Simulation summary

r2SCAN gives Gd3Mg3Hg2Zn (P-62m) a states at the Fermi level of 0.53 per eV per atom.

r2SCAN gives Pd2CuAu2 (C2/m) a states at the Fermi level of 0.32 per eV per atom.

r2SCAN predicts that zincblende CoN has a states at the Fermi level of 0.47 per eV per atom.

r2SCAN predicts that lanthanum yttrium ruthenium phosphide (La3YRu8P8) (P4/mmm, tetragonal) has a states at the Fermi level of 0.44 per eV per atom.

r2SCAN gives Co5SiB2 (I4/mcm) a states at the Fermi level of 0.35 per eV per atom.

r2SCAN predicts that Nb2Ni2Ru (P4/mbm) has a states at the Fermi level of 0.62 per eV per atom.

r2SCAN gives Sc6InAl5 intermetallic (Immm, orthorhombic) a states at the Fermi level of 0.38 per eV per atom.

r2SCAN predicts that lanthanum palladium germanide (La3Pd2Ge7) (P2/m, monoclinic) has a states at the Fermi level of 0.34 per eV per atom.

r2SCAN predicts that Pd8Zn2In intermetallic (C2/m, monoclinic) has a states at the Fermi level of 0.34 per eV per atom.

r2SCAN predicts that sodium molybdenum selenide (NaMo3Se3) (P63/m, hexagonal) has a states at the Fermi level of 0.011 per eV per atom.

r2SCAN predicts that ScMnPt2 (I4/mmm) has a states at the Fermi level of 0.32 per eV per atom.

r2SCAN predicts that Mg4IrCu intermetallic (I422, tetragonal) has a states at the Fermi level of 0.18 per eV per atom.

r2SCAN predicts that Ti2IrPt intermetallic (Cmmm, orthorhombic) has a states at the Fermi level of 0.70 per eV per atom.

r2SCAN gives TaNiCu intermetallic (P-6m2, hexagonal) a states at the Fermi level of 0.66 per eV per atom.

r2SCAN gives CePdCd intermetallic (P-62m, hexagonal) a states at the Fermi level of 0.88 per eV per atom.

r2SCAN gives TaNb12Ir3 intermetallic (Pmmm, orthorhombic) a states at the Fermi level of 0.71 per eV per atom.

r2SCAN predicts that CaScAg2 intermetallic (P4/mmm, tetragonal) has a states at the Fermi level of 0.76 per eV per atom.

r2SCAN predicts that La3Mg11 intermetallic (Immm, orthorhombic) has a states at the Fermi level of 0.62 per eV per atom.

r2SCAN predicts that Pd6Ag2Au intermetallic (Fmmm, orthorhombic) has a states at the Fermi level of 0.95 per eV per atom.

r2SCAN gives Ba4CaInAl5 intermetallic (P-6m2, hexagonal) a states at the Fermi level of 0.58 per eV per atom.

r2SCAN+U predicts that barium iron iridium oxide (BaFeIrO6) (P312, trigonal) has a states at the Fermi level of 0.14 per eV per atom.

r2SCAN gives Mg2Pt2Ga (C2/c) a states at the Fermi level of 0.23 per eV per atom.

r2SCAN gives scandium zirconium carbide (ScZrC) (P21/c, monoclinic) a states at the Fermi level of 0.68 per eV per atom.

r2SCAN predicts that ZrCuZn (P-6m2) has a states at the Fermi level of 0.60 per eV per atom.

r2SCAN gives YPd2Zn9 intermetallic (I41/amd, tetragonal) a states at the Fermi level of 0.44 per eV per atom.

r2SCAN gives ScPtZn intermetallic (Cmcm, orthorhombic) a states at the Fermi level of 0.44 per eV per atom.

r2SCAN gives hafnium titanium aluminum nitride (Hf2Ti4Al3N3) (C2/c, monoclinic) a states at the Fermi level of 0.43 per eV per atom.

r2SCAN predicts that ZrCo4Zn intermetallic (F-43m, cubic) has a states at the Fermi level of 1.15 per eV per atom.

r2SCAN gives Zr2GaN (R3m) a states at the Fermi level of 0.37 per eV per atom.

r2SCAN predicts that La3ScAu2 intermetallic (Ibam, orthorhombic) has a states at the Fermi level of 1.02 per eV per atom.

r2SCAN predicts that Mg8GaAl2 intermetallic (Immm, orthorhombic) has a states at the Fermi level of 0.34 per eV per atom.

r2SCAN predicts that Pd3Cd2In intermetallic (Cmmm, orthorhombic) has a states at the Fermi level of 0.35 per eV per atom.